BaSrZr2O6 [R3m] by BEEF-vdW (remark: doubtful: the result may have an error that comes from the set-up or the analysis) -> mean electron mass 0.56 m_e
tetragonal Cr<sub>3</sub>CoAl<sub>4</sub> [No. 123] by DFT-r2SCAN -> computed band gap 0.00 eV
rhombohedral MnZn<sub>3</sub>Te<sub>4</sub> [No. 160], spins up-up-down by LDA+U -> largest spin moment on one atom 4.318 μB, energy relative to the parallel start -8.097 meV per Mn atom
trigonal CaBeSbH [No. 156] by r²SCAN+SOC -> hole mass (harmonic mean over directions) 0.278 m_e